Calculated properties

HSE06 on r²SCAN geometries run on amorphous In-Ga-Zn oxide (In:Ga:Zn = 2:1:2), O atom (bonded to 1 In, 1 Ga and 2 Zn; 3.66 Å from the defect) at an O vacancy with one H 2.2 Å away (charge -1; as H on metal; the missing O was bonded to 2 In and 1 Zn; the metals nearest to the vacant site are Zn at 1.7 Å, In at 2.0 Å, In at 2.4 Å, Zn at 2.9 Å and Ga at 3.5 Å) (remark: such values missed their lab check; a learned potential made the glass; metals trap two of the electrons, and in HSE06 such forms are almost never as stable as charge +1) finished: C_Q (e²qQ/h) of ¹⁷O = -1.53 MHz
DD-r²SCAN run on alpha-quartz SiO2 [P3221], Al on Si's site next to B on Si's site, in its lowest form at each charge (remark: not checked against measurements) finished: relaxation volume in charge state -1 with the Fermi level at the valence band maximum = -1.3 Å³, relaxation volume of the defect with charge -1, electron chemical potential at the CBM = -22.0 Å³
PBEsol on rescaled r²SCAN geometries run on Ru2Al3 [I4/mmm], free-standing 0.66 nm thick (101) film, 11 atomic layers, both faces Al-terminated and cut 0.58 Å above the next Al layer, 300 K, current along [010] (remark: not checked against measurements) finished: Sharvin conductance per unit width = 4.61 G₀/nm, area-specific ballistic conductance G_bal/A = 0.540 ×10¹⁵ S/m², ballistic G/A as a fraction of the bulk value = 1.10, σ/σ_bulk (same constant τ) = 0.725
PBE0-D3(BJ)/SMD//B3LYP-D4 run on acetic acid attack in water that cleaves the Si–O bond of a Si(OSiH3)2F-OSiH3 cluster used to model SiO2, 3 additional explicit water molecules, 1 M etchant, associative pathway, not the lowest path found (remark: this method missed its lab check) finished: Gibbs free energy barrier at 25 °C (largest rise from the reactants or any preceding minimum) = 84.5 kJ mol⁻¹
r²SCAN+rVV10 run on tungsten disulfide [P6_3/mmc, hexagonal], 2H structure, (0001)[2-1-10] shear strain applied, other strain components free to relax (remark: not checked against measurements) finished: engineering shear strain at peak shear stress = 7.0 %
rev-vdW-DF2 run on adsorbed Zr(C2H5)F3 on the Al-terminated ZrAl3(110) slab in the D0₂₃ structure finished: d_max(Zr-F) within the adsorbate = 2.15 Å
LAK on r²SCAN geometries run on amorphous oxide of In and Zn in the atomic ratio 5:1, In atom (bonded to 5 O; to 6 O without the defect; 2.68 Å from the defect) at an O vacancy (charge +2; the missing O was bonded to 4 In; nearest metals In at 2.4 Å, In at 2.4 Å, In at 2.6 Å, In at 2.7 Å and In at 3.6 Å) (remark: such values missed their lab check, which had only other elements; a learned potential made the glass) finished: ¹¹⁵In C_Q = 314 MHz
HSE06+rVV10 on r²SCAN+rVV10 geometries run on single Ag adatom on free-standing pristine monolayer 1H-WSe2 under 4% biaxial tensile strain (remark: not checked against measurements) finished: barrier to cross the sheet from its landing position = 2.30 eV